Simulation summary

formula  symmetry  case  theory  remark  mean transverse strain [%]
chalcopyrite CdSnAs2  I-42d  +3% uniaxial strain along [110]  r2SCAN meta-GGA  -  -0.899
α-quartz germania  -  -0.8% [1-100] uniaxial strain  r2SCAN meta-GGA  -  0.185
Mo2Cr3Fe  R-3m  +1.5% [11-20] uniaxial strain  r2SCAN meta-GGA  -  -0.499
CaLaPd2As2  P-3m1  +1.2% uniaxial strain along [11-20]  r2SCAN meta-GGA  -  -0.444
NaLi2AgI4  I-42m  -1.5% [110] uniaxial strain  r2SCAN meta-GGA  -  0.568
ilmenite-type nickel(II) titanate  -  +1.5% [1-100] uniaxial strain  HSE06 hybrid DFT  not the ground state  -0.485
wurtzite zinc sulphide  P63mc  -1.5% [1-100] uniaxial strain  r2SCAN meta-GGA  -  0.434
3R-silver gallium oxide  -  -2% [0001] uniaxial strain  r2SCAN meta-GGA  -  0.499